Crystal  System  Method  Remark  Adiabatic electron affinity [eV]
gaseous TeF3  name: tellurium trifluoride  r²SCAN-D4//ωB97X-D3(BJ)  this method's mean absolute error is over its lab check's limit  2.82